Calculations on In4SSeTe4 (C2/m) (at 4 GPa) with LDA yield a density of states within about 0.2 eV of the Fermi level of 0.386 states/eV per atom.